First-principles data

| Formula | System | Functional | Remark | Result |
|---|---|---|---|---|
| GeHF2-GeH3 + HF reaction in water (Ge-Ge cleavage, Ge cluster model) | associative pathway, 3 additional explicit waters, etchant concentration 1 mol/L | LC-ωPBE-D3(BJ)/SMD//B3LYP-D4 | this method missed its lab check; in ωB97M-V/SMD it lies below a neighboring minimum, so is no barrier from that side | ΔG‡(TS1) vs. separated reactants (Ge–F formation + H transfer, 25 °C) 27.5 kJ mol⁻¹; G(TS3, H transfer) − G(isolated reactants) at 25 °C 164.3 kJ mol⁻¹ |
| aqueous oxidation of the Si-Si bond of SiH2(OH)-SiH2PH2 (a cluster model of phosphorus-doped silicon) by peracetic acid | 3 additional explicit water molecules, 1 M etchant, stepwise oxidation | PBE0-D3(BJ)/SMD//B3LYP-D4 | this method missed its lab check; in ωB97M-V/SMD it lies below a neighboring minimum, so is no barrier from that side | relative Gibbs free energy of TS1 (Si-O bond forming and 2 H transfers, 25 °C, separated reactants set to zero) 68.6 kJ mol⁻¹ |
| aqueous oxidation of the Si-Si bond of Si(OH)-Si across the dimer of a nine-atom cage cut from Si(100) and capped with H (a cluster model of silicon) by peracetic acid | 3 additional explicit water molecules, 1 M etchant, stepwise oxidation | PBE0-D3(BJ)/SMD//B3LYP-D4 | this method missed its lab check; in ωB97M-V/SMD it lies below a neighboring minimum, so is no barrier from that side | ΔG‡(TS1) vs. separated reactants (Si–O formation + H transfer, 25 °C) 71.5 kJ mol⁻¹ |
| Si-O bond breaking by H2SO4(aq) in SiO2 modeled as a SiF3-OSi(OH)3 cluster | reactants plus 3 explicit H2O, preformed etchant complex conc. 1 M, associative mechanism | r2SCAN-D4/SMD//B3LYP-D4 | this method missed its lab check; no saddle was found, so a constrained structure stands in for it | Gibbs free energy of the first transition state (Si-O bond formation) relative to the separated reactants at 25 °C 34.8 kJ mol⁻¹ |
| In-N bond breaking by HCl(aq) in InN modeled as an In(OH)2(H2O)-NHIn(OH)2(H2O) cluster | 3 additional explicit water molecules, 1 M preassociated etchant, incoming ligand binds to the metal first | LC-ωPBE-D3(BJ)/SMD//B3LYP-D4 | this method missed its lab check; no saddle was found, so a constrained structure stands in for it; includes the metal's uptake of water; the metal may hold too few waters; forms with a further bridge, which can be much lower, were left out | Gibbs free energy of the first transition state (In-Cl bond formation) relative to the separated reactants at 25 °C -58.9 kJ mol⁻¹ |
| hydrolysis of the Si–N bond in the SiBN cluster model Si(OH)3-NHBH2 by H2O in aqueous solution | associative reaction in pure water with 3 more waters included explicitly | PBE0-D3(BJ)/SMD//B3LYP-D4 | this method missed its lab check; in ωB97M-V/SMD it lies below a neighboring minimum, so is no barrier from that side | relative Gibbs free energy of TS1 (Si-O bond forming and 2 H transfers, 25 °C, separated reactants set to zero) 85.6 kJ mol⁻¹ |
| oxidative attack of HO2⁻ on the Si–Si bond of the Si(OH)3–SiH2OH cluster model of Si in water | 3 additional explicit water molecules, 1 M etchant, stepwise oxidation | LC-ωPBE-D3(BJ)/SMD//B3LYP-D4 | this method missed its lab check; no saddle was found, so a constrained structure stands in for it | Gibbs free energy of the first transition state (Si-O bond formation) relative to the separated reactants at 25 °C 14.1 kJ mol⁻¹ |
| the aqueous cleavage of the Si-O bond of SiF3-OSi(NH2)3 (a cluster model of silicon oxynitride) by HF | 3 further explicit waters, etchant at 1 mol/L, associative path | ωB97M-V/C-PCM//B3LYP-D4 | this method missed its lab check; no saddle was found, so a constrained structure stands in for it; in ωB97M-V/SMD it lies below a neighboring minimum, so is no barrier from that side | Gibbs free energy of the first transition state (Si-O bond formation) relative to the separated reactants at 25 °C 19.0 kJ mol⁻¹ |
| cleavage of the Ge–Si bond by aqueous F⁻ in the GeH2(OH)-SiH3 cluster model of SiGe | associative pathway, 3 additional explicit waters, etchant concentration 1 mol/L | DLPNO-CCSD(T)/CBS//B3LYP-D4 plus ωB97M-V/SMD solvation | this method missed its lab check; no saddle was found, so a constrained structure stands in for it | Gibbs free energy of the first transition state (Ge-F bond formation) relative to the separated reactants at 25 °C 70.0 kJ mol⁻¹; ΔG of TS2 vs. separated reactants (Ge–Si cleavage, 25 °C) 144.9 kJ mol⁻¹ |
| H3PO4-induced Si–Si bond scission in the silicon model cluster Si(SiH3)F2–SiH3 in the aqueous phase | associative pathway, 3 additional explicit waters, etchant concentration 1 mol/L | LC-ωPBE-D3(BJ)/SMD//B3LYP-D4 | this method missed its lab check; in ωB97M-V/SMD it lies below a neighboring minimum, so is no barrier from that side; the vibrations don't confirm a saddle | Gibbs free energy of the first transition state (Si-O bond formation) relative to the separated reactants at 25 °C 16.6 kJ mol⁻¹ |
| Ge-Si bond breaking by HF(aq) in SiGe modeled as a Ge(SiH3)(OH)2-SiH3 cluster | associative pathway, 3 additional explicit waters, etchant concentration 1 mol/L | ωB97M-V/SMD//B3LYP-D4 | this method missed its lab check; in ωB97M-V/SMD it lies below a neighboring minimum, so is no barrier from that side | relative Gibbs free energy of TS1 (Ge-F bond forming and 2 H transfers, 25 °C, separated reactants set to zero) 44.2 kJ mol⁻¹; ΔG(TS3, 2 H transfers) vs. separated reactants at 25 °C 139.4 kJ mol⁻¹ |
| the aqueous cleavage of the Ga-N bond of GaCl2(H2O)-NH2 (a cluster model of GaN) by H3PO4 | 3 further explicit waters, etchant at 1 mol/L, a path on which the metal first binds the new group | PBE0-D3(BJ)/SMD//B3LYP-D4 | this method missed its lab check; in ωB97M-V/SMD it lies below a neighboring minimum, so is no barrier from that side; includes the metal's uptake of water; the metal may hold too few waters | Gibbs free energy of the first transition state (Ga-O bond formation) relative to the separated reactants at 25 °C 16.9 kJ mol⁻¹ |
| the aqueous cleavage of the Si-C bond of SiF-CH2 at a corner of the cage Si4(CH2)6, whose other corners bear H (a cluster model of SiC) by HF | 3 further explicit waters, etchant at 1 mol/L, associative path | r2SCAN-D4/SMD//B3LYP-D4 | this method missed its lab check; in ωB97M-V/SMD it lies below a neighboring minimum, so is no barrier from that side; a structure keeps a stray imaginary mode | relative Gibbs free energy of TS1 (Si-F bond forming and 2 H transfers, 25 °C, separated reactants set to zero) 124.9 kJ mol⁻¹ |
| the aqueous cleavage of the Ge-N bond of Ge(OH)3-NH2 (a cluster model of the oxidised surface of a nitride of Ge) by HF with H3O⁺ | 3 further explicit waters, etchant at 1 mol/L, its parts already together, associative path | LC-ωPBE-D3(BJ)/SMD//B3LYP-D4 | this method missed its lab check; in ωB97M-V/SMD it lies below a neighboring minimum, so is no barrier from that side | ΔG‡(TS1) vs. separated reactants (Ge–F formation + H transfer, 25 °C) -11.5 kJ mol⁻¹ |
| oxidative attack of aqueous HO2⁻ on the Ga–P bond of the Ga(OH)2(H2O)–PH2 cluster model of GaP | 3 additional explicit water molecules, 1 M etchant, stepwise oxidation | ωB97M-V/C-PCM//B3LYP-D4 | this method missed its lab check; probably too high, as this functional overestimates saddles with a long O-O bond; includes the metal's uptake of water; the metal may hold too few waters | Gibbs energy of the first transition state relative to the separated reactants (P-O forms and O-O breaks, 25 °C) 45.4 kJ/mol |
| Si(NH2)3–N(CH3)SiH3 + H2O (aqueous Si–N cleavage assisted by H3PO4, SiCN cluster model) | associative pathway, 3 additional explicit waters, etchant concentration 1 mol/L | LC-ωPBE-D3(BJ)/SMD//B3LYP-D4 | this method missed its lab check; no saddle was found, so a constrained structure stands in for it | Gibbs free energy of the first transition state (Si-O bond formation) relative to the separated reactants at 25 °C -2.6 kJ mol⁻¹; Gibbs energy of the ninth transition state relative to the separated reactants (Si-N breaks, 25 °C) -28.1 kJ/mol |